At the TM level, MgCd4S3Te2 (space group I-4m2) (remark: doubtful) shows a hole eff. mass (directional harmonic avg.) of 0.353 m_e. At the vdW-DF2 level, YZr3 (0001) (space group P63/mmc) (5.2 Å film) shows a calculated E_g of 0.0 eV.